At the r2SCAN level, an A15 Ta$_{3}$Au(110) slab shows a specific surface energy of 2.6 J m⁻².

According to r²SCAN+rVV10, a Ti$_{3}$Sn(100) slab (Pm$\bar{3}$m) has a specific surface energy of 1.9 J m⁻².